Crystal; System; Theory; Remark; Result
gallium arsenide; B-Ga pair (B_Ga–Ga_As), charge +1, spin 1/2, about Cs symmetry, nucleus: As with 4 Ga at 2.45 to 2.48 Å, 3.79 Å from the atom with the most spin, mean of 2 alike; HSE06; "probably depends on the cell's size; the isotropic part lacks core polarization; in a test radical the isotropic part was over 25% off the all-electron value"; "isotropic ⁷⁵As hyperfine coupling a 28.7 MHz; axial ⁷⁵As hyperfine coupling b (A∥ = a + 2b) 12.6 MHz"
O_i in the interfacial region of HfO₂ on Si(001); 8.0 Å into the Si from interface 2, the lower (001) face of Si against HfO2, bonded to 2 Si at charge 0; TASK; "one site in one model; shallow levels aren't counted"; stable charge across the gap of Si 0.00 e